LaZnSn2 (No. 129); SevenNet-0 (machine-learned potential); volume per atom 26.3 Å³/atom
Cd3Zn2Se3STe (Cm), +1% uniaxial strain along [010]; DFT-HSE06; maximum distance from Cd to its first-shell neighbors 2.810 Å; average lateral strain -0.311 %
Ti5Cu3 (P-4m2); DFT-r2SCAN; volume per atom 14.7 Å³/atom
hexagonal actinium(III) oxide, at 8 GPa; DFT-r2SCAN; wavenumber of the lowest-lying optical phonon at the Brillouin zone centre (negative if imaginary) 88.38 1/cm; average electronic part of the relative permittivity 4.290; polarization-averaged long-wavelength refractive index 2.071; birefringence n∥ − n⊥ relative to the optic axis 0.026
CsKLi4LaAcAs4 (No. 8); DFT-r2SCAN; low-frequency dielectric constant 18.7
MgCu2S2 (No. 166); WC; computed Eg (direct) 0.616 eV
MgCdGe2P3As (No. 1); DFT-PBEsol; electron effective mass m* 0.10 m0
In3BP4 (No. 115); MS0; E_f 0.00 eV atom⁻¹
LuBO3 (Pmmn); DFT-PBEsol; bulk modulus B 144 GPa
Ta2PtCu3 (R-3m), on the lattice of Ta2PtAl3; DFT-r2SCAN; computed energy gap 0.00 eV
Cs2Al2P2S (C2/m); LAK (remark: doubtful: it includes the strain energy of another functional's geometry); E_f -0.97 eV atom⁻¹
Hg2Zn3SSe4 (R3m), on the lattice of Cd2Zn3SSe4; DFT-r2SCAN; nearest-neighbor distance averaged over all atoms 2.450 Å; average distance from the Hg site to its 4 nearest neighbors 2.598 Å